1. Gd(TeO3)Br [Pnma]: r²SCAN nearest neighbours (Te–O) 1.85 Å, nearest neighbours (Gd–O) 2.22 Å, nearest neighbours (Gd–Br) 2.99 Å